Computed values

Mn3Br8 (C2/m) by r2SCAN+rVV10 → calculated density 4.51 g cm⁻³, E_hull (compound itself excluded from the hull) 21 meV per atom, E_coh 3.02 eV atom⁻¹
BaTaNbO6 (P3c1) by DFT-r2SCAN → calculated density 5.99 g cm⁻³, E_hull (compound itself excluded from the hull) 14 meV per atom, E_coh 6.91 eV atom⁻¹
Li2HgGeTe4 (Pm) by DFT-r2SCAN → calculated density 5.14 g cm⁻³, E_hull (compound itself excluded from the hull) 68 meV per atom, E_coh 2.53 eV atom⁻¹, DOS at the Fermi level 0.21 per eV per atom
Sb2O2(CO3) (Fdd2) by DFT-r2SCAN → calculated density 4.34 g cm⁻³, E_hull (compound itself excluded from the hull) 82 meV per atom, E_coh 4.67 eV atom⁻¹